{"compound": "alpha-alumina", "space_group": "R-3c", "system": "Mg-Zn pair (Mg_{Al}–Zn_{Al}), charge 0, spin 1, about C1 symmetry, nucleus: O with 3 Al at 1.86 to 1.95 Å and 1 Zn at 2.07 Å, 2.55 Å from the atom with the most spin", "method": "PBEsol on HSE06 geometries", "¹⁷O hyperfine coupling (Axx + Ayy + Azz)/3 [MHz]": -9.19, "uniaxial hyperfine constant b of the oxygen-17 nucleus (A∥ = a + 2b) [MHz]": -11.4, "Voronoi spin population of the atom [electrons]": 0.169}
{"compound": "monoclinic gallium oxide", "system": "Zn-vacancy pair (Zn_{Ga}–Va_{O}), charge 0, spin 1/2, on the O site with 3 Ga at a mean 1.91 Å and the Ga site with 6 O at a mean 2.00 Å, about C1 symmetry, nucleus: O with 3 Ga at 1.84 to 1.95 Å, 1.84 Å from the atom with the most spin", "method": "PBEsol on HSE06 geometries", "remark": "this charge is never the stable one", "¹⁷O hyperfine coupling (Axx + Ayy + Azz)/3 [MHz]": -43.7, "uniaxial hyperfine constant b of the oxygen-17 nucleus (A∥ = a + 2b) [MHz]": -8.55, "e²qQ/h for ¹⁷O [MHz]": 6.64, "Voronoi spin population of the atom [electrons]": 0.056}